zinc substituted for silicon at the (011) twin boundary in C54-structured TiSi2, one solute atom per 1.13 nm², with a the shortest axis and c the longest by RPBE (remark: not checked against measurements) → lowest segregation energy, referenced to a substitutional site in bulk TiSi2 (negative values favour segregation) -0.16 eV
Mn substituting for Si at the coincidence interface of C54 TiSi2(001) with Si-terminated 3C-SiC(111), substituting for Si 1.1 Å from the interface plane, one solute atom per 0.59 nm², matched at 3:7 surface cells, rotated by 10.7°, SiC strained by 1.6% and 1%, with a the shortest axis and c the longest by DFT-r2SCAN (remark: not checked against measurements; an idealized interface, with no sites tried inside the SiC) → energy change on moving the solute from a substitutional site in bulk TiSi2 to the segregation site -1.15 eV
P substituting for Si at the coincidence interface of C54 TiSi2(001) with Ru(0001), substituting on the most open Si site, one solute atom per 0.79 nm², matched at 1:3 surface cells, rotated by 29.9°, Ru strained by 2% and 1.4%, with a the shortest axis and c the longest by DFT-r2SCAN (remark: not checked against measurements; an idealized interface, with no sites tried inside the Ru) → energy change on moving the solute from a substitutional site in bulk TiSi2 to the segregation site -0.07 eV